{"compound": "HfO₂, tetragonal, S.G. P42/nmc, 6.25% of cation sites occupied by Si", "system": "εxx = εyy = +1% referred to the polar phase's (111) plane, this phase's own lowest-energy orientation, one SQS realization, Hf₃₀Si₂O₆₄", "method": "HSE06 on r²SCAN+rVV10 geometries", "remark": "not checked against measurements; the tetragonal cell is distorted, and is tetragonal only on average", "HOMO energy relative to the polar Pca2_1 film, anion-aligned [eV]": -0.04, "CBO with respect to the polar Pca21 film, aligned at the anions [eV]": 0.12}